Simulation summary

crystal & system & functional & remark & result \\
\hline
a (101) superlattice of rutile TiO2 and HfO2 & 1 and 1 cation planes in turn, stress-free, space group Pc, the ideal rutile cell's axes, single domain at 0 K and fixed strain & DFT (LDA) & the same calculation in r2SCAN+rVV10 missed its lab check; the cell is polar, so this may be a frozen ferroelectric's response; undoped rutile TiO2 comes out much too soft & effective dielectric permittivity across the layers for a field swing of ±1 MV/cm 50.1; out-of-plane polarisation induced by a field of 1 MV/cm 4.35 μC cm⁻²; energy-storage density W at E = 1 MV/cm (E ⊥ layers) 2.17 J/cm³ \\
anatase-type TiO$_2$ containing 1 interstitial Li and 1 Ti-site Ga for every 8 formula units & lowest-energy configuration in the search, zero-stress geometry, symmetry P222, a ≤ b along the parent anatase axes, single-domain crystal at constant strain, 0 K & r²SCAN+rVV10 with PBEsol's Born charges and ε∞ & this method missed its lab check & large-signal ε$_r$ (E ∥ b, ±1 MV/cm) 68.7; induced polarization ΔP along b at E = 1 MV/cm 5.99 μC cm⁻²; stored energy density U under an electric field of 1 MV/cm along b 2.89 J/cm³ \\
rutile TiO2 with 2 Al for Ti and 1 O vacancy in 8 formula units & one quasi-random cell, stress-free, space group Cm, the ideal rutile cell's axes a ≤ b, single domain at 0 K and fixed strain & DFT-PBEsol & the same calculation in r2SCAN+rVV10 missed its lab check; undoped rutile TiO2 comes out much too soft & large-signal ε$_r$ (E ∥ b, ±1 MV/cm) 48.2; induced polarisation along the b axis at 1 MV/cm, in the stiffer sense 4.13 μC cm⁻²; energy storage density at 1 MV/cm along b, in the stiffer direction 2.05 J/cm³; field-induced polarization at 1 MV/cm along b in the softer sense 4.24 μC cm⁻²; W$_{st}$ (1 MV/cm, E ∥ b, softer sense) 2.12 J/cm³ \\
Ca-substituted perovskite SrTiO$_3$ (6 Ca on Sr sites per 8 formula units) & one SQS supercell relaxed to zero stress, P42mc symmetry, a$_{pc}$ ≤ b$_{pc}$ ≤ c$_{pc}$, monodomain, fixed-strain response at T = 0 K & r²SCAN+rVV10 with PBEsol's Born charges and ε∞ & this method missed its lab check; the perovskite cell's tilts and polarity may come from its cation order; the cell is polar, so this may be a frozen ferroelectric's response; omits the quantum motion that keeps real SrTiO3 non-polar & large-signal ε$_r$ (E ∥ b, ±1 MV/cm) 138; induced polarization ΔP along b at E = 1 MV/cm 12.13 μC cm⁻²; stored energy density U under an electric field of 1 MV/cm along b 5.56 J/cm³ \\
anatase TiO2 with 4 In for Ti and 2 O vacancies in 8 formula units & lowest arrangement found, stress-free, space group C2/m, the ideal anatase cell's axes a ≤ b, single domain at 0 K and fixed strain & DFT (LDA) & the same calculation in r2SCAN+rVV10 missed its lab check; the anatase cell is partly reconstructed & c-axis relative permittivity between −1 and +1 MV/cm 15.3; electric-field-induced polarisation in the c direction at 1 MV/cm 1.27 μC cm⁻²; charged energy density for a c-axis field of 1 MV/cm 0.63 J/cm³ \\
a (001) superlattice of rutile TiO2 and ZrO2 & 2 and 2 cation planes in turn, stress-free, space group I-4, the ideal rutile cell's axes a ≤ b, single domain at 0 K and fixed strain & r²SCAN+rVV10 with PBEsol's Born charges and ε∞ & this method missed its lab check; undoped rutile TiO2 comes out much too soft & effective dielectric permittivity across the layers for a field swing of ±1 MV/cm 61.7; out-of-plane polarisation induced by a field of 1 MV/cm 5.37 μC cm⁻²; energy-storage density W at E = 1 MV/cm (E ⊥ layers) 2.68 J/cm³ \\
perovskite SrTiO3 with 1 La for Sr and 1 Na for Sr in 8 formula units & lowest arrangement found, stress-free, space group C2, pseudocubic axes a ≤ b ≤ c, single domain at 0 K and fixed strain & r²SCAN+rVV10 with PBEsol's Born charges and ε∞ & this method missed its lab check; functionals disagree on whether it's polar; the cell is polar, so this may be a frozen ferroelectric's response; omits the quantum motion that keeps real SrTiO3 non-polar & c-axis relative permittivity between −1 and +1 MV/cm 218; electric-field-induced polarisation in the c direction at 1 MV/cm 19.18 μC cm⁻²; charged energy density for a c-axis field of 1 MV/cm 6.33 J/cm³ \\
anatase cell of 8 TiO$_2$ units with 1 Mg and 2 Ta occupying Ti positions & Cm symmetry, lowest in energy of the configurations tested, zero-stress cell, axes as in ideal anatase (a ≤ b), single domain at constant strain and 0 K & r²SCAN+rVV10 with PBEsol's Born charges and ε∞ & this method missed its lab check; the cell is polar, so this may be a frozen ferroelectric's response & large-signal ε$_r$ (E ∥ b, ±1 MV/cm) 65.1; induced polarisation along the b axis at 1 MV/cm, in the stiffer sense 5.52 μC cm⁻²; energy storage density at 1 MV/cm along b, in the stiffer direction 2.57 J/cm³; field-induced polarization at 1 MV/cm along b in the softer sense 5.83 μC cm⁻²; W$_{st}$ (1 MV/cm, E ∥ b, softer sense) 2.71 J/cm³ \\
perovskite BaZrO3 & stress-free, space group I4/mcm, pseudocubic axes a ≤ b ≤ c, single domain at 0 K and fixed strain & DFT (LDA) & not checked against measurements & effective dielectric constant along the a axis over a ±1 MV/cm field range 47.7; induced polarization along the a axis at E = 1 MV/cm 4.13 μC cm⁻²; a-axis stored energy density U at 1 MV/cm 2.06 J/cm³ \\
MgO/BeO superlattice (rock salt, (001) orientation) & 7 and 1 cation planes in turn, stress-free, space group P21, pseudocubic axes a ≤ b, single domain at 0 K and fixed strain & r²SCAN+rVV10 with PBEsol's Born charges and ε∞ & not checked against measurements; functionals give different space groups; r2SCAN+rVV10 misses the rise in permittivity seen in real (Be,Mg)O films & effective dielectric permittivity across the layers for a field swing of ±1 MV/cm 10.9; out-of-plane polarisation induced by a field of 1 MV/cm 0.87 μC cm⁻²; energy-storage density W at E = 1 MV/cm (E ⊥ layers) 0.44 J/cm³ \\
periodic stack of TiO$_2$ and GeO$_2$ (100) layers sharing one rutile lattice & cation planes per layer: 3/1, stress-free, SG P2/m, axes: ideal rutile, single domain, const. strain, T = 0 K & DFT-PBEsol & the same calculation in r2SCAN+rVV10 missed its lab check; undoped rutile TiO2 comes out much too soft & effective dielectric permittivity across the layers for a field swing of ±1 MV/cm 55.9; out-of-plane polarisation induced by a field of 1 MV/cm 4.86 μC cm⁻²; energy-storage density W at E = 1 MV/cm (E ⊥ layers) 2.41 J/cm³ \\
LaInO$_3$ with the perovskite structure & monodomain Pnma crystal, T = 0 K, strain clamped at the stress-free state, pseudocubic axes with a ≤ b ≤ c & DFT (LDA) & not checked against measurements & effective dielectric constant along the a axis over a ±1 MV/cm field range 28.4; induced polarization along the a axis at E = 1 MV/cm 2.43 μC cm⁻²; a-axis stored energy density U at 1 MV/cm 1.21 J/cm³ \\